First-principles data

At the r2SCAN+rVV10 level, PdSiSe in Pca21 shows a magnetization M of 0.00 μ_B/atom.
At the DFT (r2SCAN) level, Ga2ZnMg2 in P4/mbm shows a magnetization M of 0.00 μ_B/atom.
At the DFT (r2SCAN) level, Os3TcZr4 in Im-3m shows a magnetization M of 0.00 μ_B/atom.
At the DFT (r2SCAN) level, GdGeSbO6 in P312 (remark: the magnetic order is undecided) shows a magnetization M of 0.78 μ_B/atom.
At the DFT (r2SCAN) level, BaMg2Ge2O7 in Cmcm shows a magnetization M of 0.00 μ_B/atom.
According to DFT (r2SCAN), AgPrSb2 in P4/nmm (remark: 4f moments left out) has a magnetization M of 0.00 μ_B/atom.
According to DFT (r2SCAN), ThLa2S4 in I-42d has a magnetization M of 0.00 μ_B/atom.
According to DFT (r2SCAN), YPtGe2 in Immm has a magnetization M of 0.00 μ_B/atom.
At the optB86b-vdW level, PtTeICl in P21/m shows a magnetization M of 0.00 μ_B/atom.
According to DFT (r2SCAN), Be8Sc2LiP8 in C2/m has a magnetization M of 0.00 μ_B/atom.
At the HSE06+D3 level, hafnium nitride iodide in R-3m shows a magnetization M of 0.00 μ_B/atom.
At the r2SCAN+rVV10 level, YLiRb2Cl6 in Fm-3m shows a magnetization M of 0.00 μ_B/atom.